Computed values

| crystal | symmetry | case | method | remark | result |
|---|---|---|---|---|---|
| rhombohedral HoOF | - | hole transport | HSE06 | - | Seebeck coefficient α for a doping density of 1e+18/cm³ at 600 K 779 μV K⁻¹; Seebeck coefficient α for a doping density of 1e+19/cm³ at 600 K 580 μV K⁻¹; Seebeck coefficient α for a doping density of 1e+20/cm³ at 600 K 382 μV K⁻¹; Seebeck coefficient α for a doping density of 1e+21/cm³ at 600 K 185 μV K⁻¹ |
| SmRuSi | P4/nmm | - | r²SCAN | without LO-TO splitting | maximum zone-center phonon frequency (no LO-TO splitting) 348 1/cm |
| LaMnGaO5 | Pbam | - | r2SCAN+U and HSE06 | - | position of the strongest infrared absorption band 417 1/cm; intensity of the strongest IR band 1283 km/mol; total integrated IR intensity 7122 km/mol; highest polar LO phonon frequency 722 1/cm |
| PdGeSeS2 | C2/m | evaluated at temperature T = 300 K | r2SCAN+rVV10 | - | median heat-carrier MFP 54 nm; median phonon group velocity (heat-carrying modes) 2.3 km/s; median lifetime of heat-carrying phonons 19 ps |
| MgNbOsAl | F-43m | - | r²SCAN | - | mean onsite force constant of the magnesium atoms 143 N/m; mean onsite force constant of the niobium atoms 266 N/m; mean onsite force constant of the osmium atoms 212 N/m; mean onsite force constant of the aluminum atoms 143 N/m |
| Ho(TeO3)Cl | Pnma | evaluated at temperature T = 300 K | r²SCAN | - | v_median of heat carriers along the axis of smallest κ 1.2 km/s; median phonon scattering time for heat-carrying modes in the direction of poorest heat conduction 7.9 ps |
| Ba5(BO3)3Br | C2221 | - | r²SCAN | - | k²_max (thickness-shear mode) 2.4 %; highest e_31,f under substrate clamping 0.42 C m⁻²; energy harvesting figure of merit in the optimum orientation 1.6 GPa |
| Mg6GeO8 | Fm-3m | hole transport | HSE06 + spin-orbit coupling | - | max. power factor/τ (T = 300 K) 31 ×10¹⁰ W/(m K² s); max. power factor/τ (T = 600 K) 54 ×10¹⁰ W/(m K² s); max. power factor/τ (T = 900 K) 64 ×10¹⁰ W/(m K² s) |
| BaCaSn | Pnma | hole transport | HSE06 + spin-orbit coupling | - | Seebeck coefficient α for a doping density of 1e+18/cm³ at 600 K 456 μV K⁻¹; Seebeck coefficient α for a doping density of 1e+19/cm³ at 600 K 425 μV K⁻¹; Seebeck coefficient α for a doping density of 1e+20/cm³ at 600 K 234 μV K⁻¹; Seebeck coefficient α for a doping density of 1e+21/cm³ at 600 K 82 μV K⁻¹ |
| RbMnF4 | P21/c | evaluated at temperature T = 300 K | r2SCAN+U | - | phonon thermal conductivity along the a axis 0.73 W m-1 K-1; lattice thermal conductivity κ_l in the b direction 1.1 W m-1 K-1; lattice part of the thermal conductivity along c 1.3 W m-1 K-1 |
| Zr5CSb3 | P63/mcm | - | r²SCAN | without LO-TO splitting | maximum zone-center phonon frequency (no LO-TO splitting) 608 1/cm |
| rock-salt KCl | Fm-3m | holes | r2SCAN + spin-orbit coupling | - | Seebeck coefficient α for a doping density of 1e+18/cm³ at 900 K 884 μV K⁻¹; Seebeck coefficient α for a doping density of 1e+19/cm³ at 900 K 686 μV K⁻¹; Seebeck coefficient α for a doping density of 1e+20/cm³ at 900 K 488 μV K⁻¹; Seebeck coefficient α for a doping density of 1e+21/cm³ at 900 K 295 μV K⁻¹ |
| Zn3Sn2O7 | Cmc21 | evaluated at temperature T = 600 K | r²SCAN | - | median heat-carrier MFP 35 nm; median phonon group velocity (heat-carrying modes) 3.1 km/s; median lifetime of heat-carrying phonons 9.4 ps |
| Sr5(BO3)3Cl | C2221 | - | r²SCAN | - | electron Fröhlich coupling constant 3.16; polaron binding energy for electrons 158 meV; effective mass of the electron polaron 1.1 m0; dimensionless Fröhlich hole–phonon coupling constant 8.36; average LO phonon energy 48 meV |
| Ca3MgSe4 | P4/mmm | - | r2SCAN+rVV10 | - | phonon cut-off frequency ν_max 293 1/cm; highest LO phonon frequency at Γ 293 1/cm; ⟨ω_ph⟩ 153 1/cm; Debye temperature θ_D from the average phonon frequency 294 K; maximum phonon gap 0 1/cm; ZPE 28.5 meV per atom |
| sulfospurrite (Ca5Si2O8(SO4)) | - | - | r²SCAN | - | minimum S–O interatomic distance 1.48 Å; minimum Si–O interatomic distance 1.63 Å; minimum Ca–O interatomic distance 2.29 Å |